DFT results

With r2SCAN, we obtain for a nickel dopant on a calcium site (Ni$_{Ca}$) in CaCu$_{2}$O$_{3}$ [Pmmn, orthorhombic] (sublattice concentration 1/8) (remark: doubtful) a spin polarisation near the Fermi level of 6.67 % and a net spin moment of the cell of 3.541 μB. Calculations on the (110) surface of Mg4Sc5Ni [P4/mmm] (9.0 Å film) with r2SCAN yield a magnetic moment of 0.24 μB per atom. Calculations on a beryllium dopant on a nickel site (Be$_{Ni}$) in Cu3Au-type Ni$_{3}$Sn (sublattice concentration 1/24) with HSE06 yield a density of states within about 0.4 eV of the Fermi level of 0.270 states/eV per atom. With r2SCAN, we obtain for CoPt$_{5}$Cu$_{4}$ [P4/mmm, tetragonal] a formation energy of -0.16 eV per atom. With SevenNet-l3i5 (machine-learned potential), we obtain for Zr2Ni2Ag [P4/mbm] a shear modulus (Hill average) of 40.66 GPa, a Young's modulus (Hill average) of 111.0 GPa, an elastic constant C11 of 188.1 GPa, an elastic constant C12 of 118.1 GPa, an elastic constant C13 of 112.3 GPa and an elastic constant C33 of 173.3 GPa. Calculations on a (010)-oriented ZrTi$_{3}$N$_{2}$ surface [Amm2, orthorhombic] (slab thickness = 6.9 Å) with r2SCAN yield a work function of 3.60 eV. Calculations on a neutral silicon monovacancy (V$_{Si}$) (site 1 of 6) in Si$_{6}$Ge$_{5}$Sn [Pm, monoclinic] (24-atom simulation cell, with respect to the elemental phases) with PET-OMat-S (machine-learned potential) yield a formation energy of 2.47 eV. Calculations on Cd$_{5}$SeTe$_{4}$ [I$\bar{4}$m2, tetragonal] with LDA yield a hole mass (harmonic mean over directions) of 0.095 m_e. With HSE06, we obtain for a (11$\bar{2}$0)-oriented HfTiN$_{2}$ surface [R$\bar{3}$m, rhombohedral] (slab thickness = 9.3 Å) a calculated band gap of 0.00 eV. With HSE06, we obtain for a silicon dopant on a germanium site (Si$_{Ge}$) in CdZnGeO$_{4}$ [I2$_{1}$2$_{1}$2$_{1}$, orthorhombic] (sublattice concentration 1/4) a calculated widest gap near the Fermi level of 3.434 eV and a calculated gap between filled and empty levels of 3.434 eV. Calculations on N substituting for S (site 2 of 3) in Pb3SnS4 [Pmn21] (1 in 16) with PBEsol yield a substitution energy of 2.85 eV. Calculations on La$_{3}$Cu [Pnma, orthorhombic] with WC yield a density of states within about 0.4 eV of the Fermi level of 1.330 states/eV per atom. Calculations on a neutral cadmium-on-magnesium antisite (Cd$_{Mg}$) in Mg$_{2}$CdZn$_{2}$O$_{5}$ [R$\bar{3}$m, rhombohedral] (40-atom supercell) with HSE06 yield a calculated widest gap near the Fermi level of 2.689 eV and a calculated gap between filled and empty levels of 2.689 eV. Calculations on Fe substituting for Ir in La2IrPd [Fm-3m] (1 in 8) with HSE06 (remark: doubtful: the run may have ended in a false, metastable or unconverged electronic or spin state) yield a density of states within about 0.4 eV of the Fermi level of 0.543 states/eV per atom, a spin polarisation near the Fermi level of -13.57 %, a net spin moment of the cell of 1.458 μB and a largest spin moment on one atom of 2.795 μB. With BLYP, we obtain for a neutral Ca-on-Zn antisite in Ca2Ni2Zn [Immm] (40-atom cell) a density of states within about 0.4 eV of the Fermi level of 0.518 states/eV per atom. With optB88-vdW, we obtain for InAlBSb$_{3}$ [Imm2, orthorhombic] a density of states within about 0.4 eV of the Fermi level of 0.111 states/eV per atom. With PBEsol, we obtain for PtPdNi$_{2}$ [R$\bar{3}$m, rhombohedral] an elastic constant C12 of 171.0 GPa, an elastic constant C13 of 147.1 GPa, an elastic constant C33 of 389.1 GPa, an elastic constant C44 of 89.35 GPa, a largest spin moment on one atom of 0.793 μB and a Poisson's ratio (Hill average) of 0.317. Calculations on ZrFe$_{4}$P$_{2}$ [P4$_{2}$/mnm, tetragonal] with r2SCAN yield a density of states within about 0.4 eV of the Fermi level of 0.723 states/eV per atom, a spin polarisation near the Fermi level of -14.49 % and a largest spin moment on one atom of 1.841 μB. Calculations on a neutral gallium monovacancy (V$_{Ga}$) (5-fold site) in Ba$_{2}$Zn$_{4}$Ga$_{3}$Ge [C222, orthorhombic] (30-atom supercell) with HSE06 yield a density of states within about 0.4 eV of the Fermi level of 0.376 states/eV per atom. Calculations on an yttrium dopant on a tin site (Y$_{Sn}$) in chalcopyrite ZnSnP$_{2}$ [I$\bar{4}$2d, tetragonal] (sublattice concentration 1/8) with vdW-DF3-opt1 (remark: doubtful: it includes the strain energy of another functional's geometry) yield a substitution energy of -0.60 eV. Calculations on a neutral copper monovacancy (V$_{Cu}$) (next to 2 Au and 10 Cu) in AuCu$_{3}$ [Pmmm, orthorhombic] (32-atom supercell) with HSE06 yield a density of states within about 0.4 eV of the Fermi level of 0.234 states/eV per atom. With r2SCAN, we obtain for HfTiSn [P6$_{3}$/mmc, hexagonal] a lattice constant a of 4.900 Å, a lattice constant c of 5.771 Å, a density of 9.551 g/cm³, a mean distance to the nearest neighbour of 2.848 Å, a mean distance from Ti to its 11 nearest neighbours of 3.123 Å and a mean distance from Hf to its 11 nearest neighbours of 3.028 Å. Calculations on a (001)-oriented RuAl$_{3}$ surface [P4$_{2}$/mnm, tetragonal] (slab thickness = 9.8 Å) with LDA (remark: doubtful: it includes the strain energy of another functional's geometry) yield a surface energy of 2.33 J/m². With PBEsol, we obtain for Cs$_{4}$Te$_{3}$Se$_{3}$ [P1, triclinic] a formation energy of -0.83 eV per atom.